| Compound | Space group | Case | Method | Remark | Result |
|---|---|---|---|---|---|
| TaSi2C3 | P3m1 | +2% uniaxial strain along [0001], other dimensions held | r2SCAN | - | average nearest-neighbor distance ⟨d<sub>NN</sub>⟩ 1.944 Å; minimum distance from C to its nearest neighbors 1.916 Å; longest C–neighbour distance in the first coordination sphere 2.201 Å |
| trigonal TaMn<sub>3</sub>Ge<sub>2</sub>C<sub>2</sub> | P3m1 | - | PBEsol | - | magnetic moment 0.58 μ_B/atom |
| ZrRu3B | Pm-3m | - | HSE06 | - | calculated VBM–CBM gap 0.00 eV |
| cubic Ra<sub>2</sub>ZrTiO<sub>6</sub> | Fm-3m | - | PET-MAD-S 1.6 (machine-learned potential) | - | Voigt–Reuss–Hill shear modulus 91.50 GPa; Hill-averaged Young's modulus 226.7 GPa; highest phonon frequency at q = 0 for the cell used in the calculation 637.4 cm-1; ν (Hill average) 0.239; longitudinal sound speed in the polycrystalline material 5.805 km s⁻¹; transverse sound velocity v<sub>t</sub> of the polycrystalline aggregate 3.402 km s⁻¹ |
| cubic Ba<sub>2</sub>SrNa | F-43m | on the lattice of Ba2SrCa | AM05+SOC | doubtful | average v<sub>F</sub> 2.399 10⁵ m/s |
| rhombohedral Cd<sub>2</sub>Sc<sub>2</sub>O<sub>5</sub> | R3m | - | PBEsol | - | second-order elastic constant C<sub>33</sub> 236.1 GPa; second-order elastic constant C<sub>44</sub> 19.06 GPa; ν (Hill average) 0.397; longitudinal sound speed in the polycrystalline material 5.862 km s⁻¹; transverse sound velocity v<sub>t</sub> of the polycrystalline aggregate 2.426 km s⁻¹; θ<sub>D</sub> from the mean sound velocity 341.1 K |
| NiAs-type magnesium telluride | P6<sub>3</sub>/mmc | +1.5% biaxial strain in the (0001) plane, other dimensions held | r2SCAN | without LO-TO splitting | highest-frequency Γ mode without LO–TO splitting 301 cm-1 |
| tetragonal LaY<sub>2</sub>Au<sub>2</sub>Zn | I4mm | - | TASK | - | calculated VBM–CBM gap 0.00 eV |